First-principles data

According to r2SCAN meta-GGA, a small hole polaron in β-MoMgO4 [C2/m] has a trapping energy of 0.75 eV, a level above valence band of 2.33 eV, a distortion energy of 1.58 eV and a hopping barrier of 0.40 eV.